formula; system; method; remark; Et − Ev (+2/+1), a-In3GaZn2O8 [eV]; trap level (+2/+1) below EC of a-In3GaZn2O8 [eV]; Et − Ev (+2/+1), a-HfO2 [eV]; trap level (+2/+1) below EC of a-HfO2 [eV]
In_i near the a-HfO2/a-In3GaZn2O8 interface; 5.3 Å into the amorphous HfO2 from interface 1, bonded to 6 O at charge +3, bonded to 1 Hf + 4 O at charge +1; HSE; "one site in one model; a metastable level; includes a wider rearrangement of the stack; the defect moves or rebonds away from this site; not converged with the cell's size; this method missed its lab check"; 2.11; 0.15; 2.58; 2.98